DFT results

1. MoP (No. 156), K_Mo, substitution level 1/18: DFT-PBEsol substitutional energy 5.41 eV
2. zinc-blende GaP (No. 216), Bi_P, substitution level 1/16: WC (remark: doubtful: it includes the strain energy of another functional's geometry) substitutional energy 1.46 eV